Computed values

At the rVV10 level, C10H10F6ClN2P (space group C2/m, No. 12) shows a V/N of 11 Å³ per atom.
According to SevenNet-0 (machine-learned potential), AlZnNi4Hf2 (space group P-3m1, No. 164) has a B0 of 159 GPa.
At the SevenNet-l3i5 (machine-learned potential) level, Ga2NiCo2CuFe2 (space group P-4m2, No. 115) shows a heat of formation of -0.2 eV atom⁻¹.
According to HSE06, Cu2GeP2 (space group I-42d) (remark: doubtful: it includes the strain energy of another functional's geometry) has a heat of formation of -0.1 eV atom⁻¹.
At the r²SCAN+SOC level, GaFe2C (space group P6_3/mmc, No. 194) (remark: not the ground state) shows a magnetic moment of 0.8 μ_B/atom.
At the r²SCAN+D3(BJ)-ATM level, thiourea (CH4N2S) phase VI (at 2 GPa) shows a direction-averaged hole mass mh (harmonic mean) of 1.726 m₀.
According to HISS, OsS2Br12 (space group C2/m, No. 12) has a largest local magnetic moment (spin contribution) of 1.548 μ_B.
According to r²SCAN+D3(BJ), C12H8O4S4 (space group C2221) (+2.4% biaxial strain in the (001) plane) has a calculated lowest direct band-gap energy E_dir of 1.792 eV.
According to MACE-MPA-0 (machine-learned potential), Ru2Co (space group Cmcm, No. 63) has a B0 of 278 GPa.
At the PBEsol level, GaNaS2 (space group I-42d, No. 122) (on the lattice of AgGaS2) shows an electron effective mass of 0.31 m₀.
According to MACE-MPA-0 (machine-learned potential), RuVHf2 (space group P4/mmm, No. 123) (remark: not the ground state) has a lowest ω_opt(Γ) (< 0 if imaginary) of 73.78 cm⁻¹.
At the WC level, BaSr2ZnTe4 (space group P2/m) shows a V/N of 34 Å³ per atom.